Calculated properties

| formula | space group | case | method | remark | result |
|---|---|---|---|---|---|
| I-doped ZnTe (F-43m, 5.6×10²⁰ cm⁻³, 3.12% of Te sites substituted) | - | periodic array of neutral dopants, at the undoped r2SCAN+rVV10 lattice, no spin-orbit coupling | TASK on r2SCAN geometries | the same calculation in HSE06 missed its lab check | ΔE$_{BM}$ (pristine host, rigid-band model, equal electron density) 0.527 eV; rigid-band conductivity effective mass of the pure host at the same free-electron density 0.271 m_e; rigid-band unscreened plasma energy of the pristine host at equal electron density 1.68 eV |
| near-interface interstitial H atom in the Al$_2$O$_3$-on-In$_{0.5}$Ga$_{0.5}$As(110) stack | - | 0.3 Å into the amorphous Al2O3 from interface 2, the lower (110) face of In0.5Ga0.5As against Al2O3, bonded to 1 As at charge +1, bonded to 1 Al + 1 Ga at charge -1 | HSE06 | one site in one model | total spin magnetic moment (q = -1) 0.00 Bohr magnetons; closest-neighbor bond length of the H atom, to Al, charge state -1 1.673 Å; IAO charge of the H atom, charge state -1 -0.20 e |
| Al(111) clean surface | - | reaction Cl* + AlMe2* → AlMe2Cl (ligand's removal by a reducing agent's fragment; following AlMe2Cl → AlMe2* + Cl*; the grafted Al is bonded to two Al of the surface), 1.10 nm² cell | rev-vdW-DF2//r2SCAN+rVV10 | not checked against measurements | E$_{rxn}$ to fully separated products 0.53 eV; reaction energy ΔE before by-product desorption, products adsorbed -0.37 eV; ΔE$_{des}$ of the gaseous product 0.90 eV |
| amorphous Ga-Zn-O with Ga:Zn = 5:1 | - | O atom (neighbours Ga at 1.87 Å (which has 4 O), Ga at 1.88 Å (5 O), Ga at 1.98 Å (4 O); 2.66 Å from the defect) at interstitial H (charge -1; as H on metal; nearest metals Ga at 1.5 Å, Ga at 2.4 Å, Ga at 2.6 Å, Ga at 3.0 Å and Ga at 3.1 Å) | LAK ΔSCF on r2SCAN geometries | not checked against measurements; a learned potential made the glass; usually not the lowest form at this charge; without the cell's charged background, about 0.2 eV higher per unit of positive charge | core-electron binding energy shift ΔCEBE of O 1s from the O mean in the defect-free film -0.60 eV |
| clean Rh(111) surface | - | band of the rock of CH3 bonded to C (mixed with the C-C stretch of CH3 bonded to C; the 2nd highest in wavenumber of 3 such; one mode per cell) at the reacting site before the step Et* + H* → C2H6 (earlier: C2H6 dissociates at a bond to H), 1.0 nm² cell | r2SCAN+rVV10 | such values missed their lab check in r2SCAN+rVV10 | harmonic frequency 972 cm^-1; harmonic frequency with H replaced by D 741 cm^-1 |
| ZrSi | Cmcm | vacancy–oxygen defect pair (V$_{Zr}$–O$_{i}$) | PBEsol + defect scattering theory | not checked against measurements | Tr(Δρ$_0$)/(3c) (c → 0) 68.1 μΩ cm per at.% |
| Rh(CH$_2$CHCH$_2$)_ad on the RhAl(110) facet terminated by both Al and Rh in the presence of 11.9 preadsorbed aluminum atoms per nm² | - | 1.01 nm² cell | r2SCAN+rVV10//rev-vdW-DF2 | the same calculation in rev-vdW-DF2 missed its lab check on clean surfaces; it binds differently on the clean surface | ΔE$_{ads}$ relative to the clean surface (positive = weaker adsorption) -2.37 eV |
| amorphous oxide with a metal composition of In:Ga:Zn = 5:1:3 | - | O atom (neighbours Zn at 1.91 Å (which has 4 O), In at 2.00 Å (4 O), In at 2.02 Å (5 O)), defect-free, quenched sample 5, 1 eV broadening, energy scale calibrated to ZnO's measured peak | r2SCAN with a full core hole | such values missed their lab check; a learned potential made the glass | O K-edge XANES onset energy at σ = 0.25 Mb 531.45 eV; normalized first moment of the O K-edge XAS spectrum over 528–548 eV 538.52 eV; location of the 1st of 3 maxima in the O K-edge absorption cross-section 533.1 eV; absorption peak position E$_{peak}$ at the O K edge (peak 2 of 3) 537.1 eV; hν at O K-edge XAS peak 3 of 3 546.2 eV |
| β-Si$_3$N$_4$(0001) covered with NH$_2$ (6.0 nm⁻²) and NH (6.0 nm⁻²) | - | band of the Si-N stretch of NH2 bonded to Hf and Si (the higher in wavenumber of 2 such; one mode per cell) at the reacting site before the step N-HfCl2(NH2)* + NH3 → N-HfCl(NH2)2* + HCl (earlier: HfCl4 binds at N-H and loses Cl as HCl, then NH3 replaces the grafted group's Cl with NH2, releasing HCl), 1.5 nm² cell | rev-vdW-DF2 | such values missed their lab check in r2SCAN+rVV10 | harmonic frequency 818 cm^-1 |
| an O vacancy with added H and OH near the interface of SiO2 on Si0.75Ge0.25(001) strained to Si | - | 0.3 Å into the Si0.75Ge0.25 from interface 1 | HSE06 | one site in one model | total spin magnetic moment (q = 0) 0.00 Bohr magnetons |
| (101) surface of α-cristobalite SiO$_2$ with 4.9 Q³ silanols/nm² | - | band of the rock of CH3 bonded to N (mixed with the antisymmetric deformation of CH3 bonded to N; the higher in wavenumber of 2 such; 3 modes per cell) at the reacting site after the step Al-O-H* + Hf(NMe2)4 → Al-O-Hf(NMe2)3* + HNMe2 (earlier: AlMe3 monomer binds at O-H and loses Me as CH4, then H2O replaces the grafted group's Me with OH, releasing CH4 (twice)), 1.6 nm² cell | r2SCAN+rVV10 | not checked against measurements; the product may have lower forms | IR intensity per cell with the field normal to the surface 37 km/mol |
| O vacancy with added 2 H near the interface of SiO2 on Si(001) (model 2) | - | 0.8 Å into the Si from interface 1 | r2SCAN | one site in one model; one charge is only metastable; the same calculation in HSE06 missed its lab check | ε(+2/0) − E$_{VBM}$, Si -0.72 eV; ε(+1/0) − E$_{VBM}$, Si -1.47 eV; ε(0/-1) − E$_{VBM}$, Si 2.83 eV; ε(0/-2) − E$_{VBM}$, Si 1.70 eV |
| a-SiO$_2$ (1 OH per 6 Si, Si$_{36}$O$_{75}$H$_6$ supercell) | - | reaction Si-O + H2S → Si-SH + H-O of one molecule with one Si-O bond, at one 1.59 Å bond picked as typical, with the attacked Si bonded to 4 O, and the leaving O to 2 Si at an angle of 172° to the bond | r2SCAN+rVV10 | barely checked against measurements; the glass is a bond-switching model; probably about 0.2 eV too low, to judge by coupled cluster on molecules; the attacked bond doesn't fully break | E$_{TS}$ (vs. free gas + empty glass) 2.21 eV; activation energy E$_a$ from the lowest-energy pre-reaction state at the bond 1.97 eV |
| excess chlorine atom in a-Ta$_{50}$N$_{32}$O$_{18}$ | - | mean over cells, without zero-point energy | RPBE on rescaled r2SCAN geometries | not checked against measurements; a cell of the glass isn't fully settled; a most stable site has a host atom moved to another place, and a lower one may have been missed; a learned potential made the glass | E$_{sol}$ (most stable site, per atom, vs. Cl$_2$ gas) -0.96 eV |
| an SnS-type monolayer of SiGeS2 (Si and S above, Ge and S below) | - | uniform polarization reversal at fixed lattice, s is the path length over all atoms | r2SCAN+rVV10 | not checked against measurements; the gap closes away from the polar form, so it's sensitive to the k-mesh | E(s = 1.77 Å) − E$_{initial}$ 914.3 meV per 4-atom cell; E(s = 2.27 Å) − E$_{initial}$ 336.4 meV per 4-atom cell; E(s = 2.65 Å) − E$_{initial}$ 0.0 meV per 4-atom cell |
| an S vacancy with added 2 H near the interface of amorphous SiO2 on monolayer MoS2 | - | 1.5 Å into the monolayer MoS2 from interface 1 | HSE06+D3(BJ) | one site in one model | total spin magnetic moment (q = 0) 0.00 Bohr magnetons |
| m-HfO$_2$ | - | nitrogen–titanium defect pair (N$_{i}$–Ti$_{Hf}$), charge +2, spin 1/2, about C1 symmetry, nucleus: O with 4 Hf at 2.08 to 2.26 Å, 2.46 Å from the atom with the most spin | HSE06 | - | integrated p spin density inside the atomic PAW sphere 0.012 electrons |
| Si-site vacancy in the interface region of SiO$_2$ on a 4H-SiC(1$\bar{1}$00) substrate | - | 1.1 Å into the 4H-SiC from interface 2, at a site bonded to 3 C + 1 O | TASK | one site in one model; the defect moves or rebonds away from this site; includes a wider rearrangement of the stack; its rebonding leaves an atom further out short of a bond; a broken-symmetry spin state; the same calculation in HSE06 missed its lab check | effective U for charge state 0 -0.47 eV; effective U for charge state -1 0.73 eV |
| HCOOH on (111)-oriented iridium with a preadsorbed MeCp density of 1.9 × 10¹⁴ cm⁻² | - | 1.61 nm² cell | rev-vdW-DF2 | - | Bader net charge Q$_{ads}$ -0.06 e; ΔΦ (after minus before adsorption) -0.25 eV; highest-frequency harmonic mode of the adsorbate 2964 cm^-1 |
| aqueous Sc-O scission with H$_2$O$_2$ as the etching species (no O-O cleavage, Sc(OH)F(H$_2$O)-OSc(OH)$_2$(H$_2$O) cluster for Sc$_2$O$_3$) | - | 3 further explicit waters, etchant at 1 mol/L, a path on which the metal first binds the new group | ωB97M-V/C-PCM//B3LYP-D4 | this method missed its lab check; the change with temperature is unreliable; the metal has fewer neighbors than in many solids, so may react far more easily than its film; the metal may hold too few waters; ωB97M-V's barriers on metals are below measured ones; forms with a further bridge, which can be much lower, were left out | log₁₀(k$_{TST}$/s⁻¹) per bond (80 °C, [etchant] = 1 M) 5.8 |
| periclase (MgO) | - | substitutional technetium on the magnesium site, charge 0, spin 1/2, about D4h symmetry, nucleus: O with 5 Mg at 2.03 to 2.09 Å and 1 Tc at 2.21 Å, 2.21 Å from the atom with the most spin, mean of 2 alike | DD-PBE0 on HSE06 geometries | - | ¹⁷O isotropic hyperfine coupling constant 0.94 MHz; anisotropic ¹⁷O hyperfine coupling constant b (A∥ = a + 2b) -0.05 MHz; ¹⁷O quadrupole coupling constant -2.32 MHz; local spin population from Voronoi analysis -0.004 electrons |
| gaseous HN3 | - | name: hydrazoic acid | binary-encounter-Bethe (BEB) theory on G0W0 levels//ωB97X-D3(BJ) | not checked against measurements | peak position of the electron-impact ionization cross section 88 eV |
| formation of HCl and SiH$_2$(OH)(OGeH$_3$) from HOCl and SiH$_2$(OH)(GeH$_3$) in aqueous solution | - | undissociated molecules at 1 mol/L in pure water, no explicit solvent | r2SCAN-D4/SMD//B3LYP-D4 | checked against only a few measurements | free-energy change ΔG from reactants to products at 25 °C -369.5 kJ/mol |
| short-circuited ZrN(111)/Ga$_{0.67}$Sc$_{0.33}$N(0001)/ZrN(111) capacitor with a wurtzite film and N-terminated electrodes | - | 8 cation planes thick, ordered alloy with zigzag chains of the rarer cation, rock-salt ZrN strained to fit the film, abrupt single-domain model, at the interface that the polarization points toward | r2SCAN+rVV10 | not checked against measurements; an electrode reconstructed | areal density of Ga(film)–Zr(electrode) contacts 21.1 per nm²; minimum Ga(film)–Zr(electrode) interatomic distance d$_{min}$ 3.49 Å; mean contact distance between the film's gallium and the electrode's zirconium atoms 3.50 Å; areal density of Sc(film)–Zr(electrode) contacts 10.6 per nm²; minimum Sc(film)–Zr(electrode) interatomic distance d$_{min}$ 3.60 Å; mean contact distance between the film's scandium and the electrode's zirconium atoms 3.61 Å |